Ti4TaGa4Al in C2/m, monoclinic, uniaxial strain ε = -2% along [001]
functional: PBE
mean atomic volume: 15.9 Å³ per atom

ZrSSe in P3m1, trigonal
functional: rev-vdW-DF2
compression modulus: 35 GPa